Computed values

DFT (r2SCAN) run on F diffusion in fcc Ir (bulk) (remark: this method missed its lab check) finished: migration barrier of the pair of substitutional F and a vacancy on Ir sites = 2.64 eV, migration barrier of the interstitial F = 1.59 eV